First-principles data

Calculations on Mn4Fe8NiPt (space group C2) with DFT (PBEsol) (remark: doubtful) yield a mean distance from the Pt site to its 12 nearest neighbours of 2.528 Å. Calculations on Ba2GaSbO6 (space group Fm-3m) with HSE06 hybrid DFT yield a volume of 13.0 Å³ per atom. Calculations on BaCo2Sn2 (space group I4/mmm) (on the lattice of BaCo2Ge2) with DFT (PBEsol) yield a density of states within about 0.2 eV of the Fermi level of 0.499 states/eV per atom. Calculations on Al3Te2Se2 (space group C2/m) (+1.5% biaxial strain in the (100) plane, other dimensions held) with r²SCAN+rVV10 yield a density of states within about 0.2 eV of the Fermi level of 0.222 states/eV per atom. Calculations on LaYSi2O7 (space group C2/c) (C2 order with 33% unlike pairs) with SevenNet-l3i5 (machine-learned potential) yield a transverse speed of sound in a polycrystal of 3.235 km/s and an elastic Debye temperature of 446.6 K. Calculations on a nanosheet of ScGeBiTe4 (+0.75% biaxial strain in its plane) with DFT-LDA (remark: doubtful) yield an electron affinity of 5.06 eV. Calculations on B19 TiPt (space group Pmma) (+2% biaxial strain in the (100) plane) with OFR2 yield a density of states within about 0.2 eV of the Fermi level of 1.012 states/eV per atom and a mean Fermi velocity of 2.998 10⁵ m/s. Calculations on CrMn2Fe (space group Fm-3m) with WC (remark: doubtful: it includes the strain energy of another functional's geometry) yield a formation energy of 0.13 eV per atom. Calculations on NaSnPO5 (space group C2/c) with SevenNet-0+D3(BJ) (machine-learned potential) yield a lowest optical phonon at the zone centre (negative if imaginary) of 49.33 cm⁻¹. With DFT-LDA, we obtain for Sr2Pb4I11Br (space group Pm) a calculated band gap of 2.08 eV. Calculations on KUCuTe3 (space group Cmcm) with HSE06 hybrid DFT yield a net magnetic moment of 0.33 μB per atom. With HSE06 hybrid DFT, we obtain for TaPd2Cu (space group I4/mmm) (remark: without LO-TO splitting) a highest zone-center phonon frequency of 223 cm⁻¹. Calculations on TiNb2Ru4Al (space group R-3m) (+1% biaxial strain in the (0001) plane) with r2SCAN meta-GGA yield a density of states within about 0.2 eV of the Fermi level of 0.403 states/eV per atom, an energy relative to the unstrained cell of 3.820 meV/atom and a mean in-plane stress, positive in tension of 3.947 GPa. With HSE06 hybrid DFT, we obtain for In4B3P7 (space group Imm2) a calculated band gap of 1.11 eV. Calculations on Co7Sn (space group Fm-3m) with OFR2 yield a calculated band gap of 0.00 eV. With r2SCAN meta-GGA, we obtain for Sr2LuInTe4 (space group Imma) (C2/m order with 62% unlike pairs) a density of 5.863 g/cm³, a mean distance to the nearest neighbour of 3.168 Å, a lattice constant a of 9.153 Å, a lattice constant b of 12.99 Å and a lattice constant c of 9.295 Å.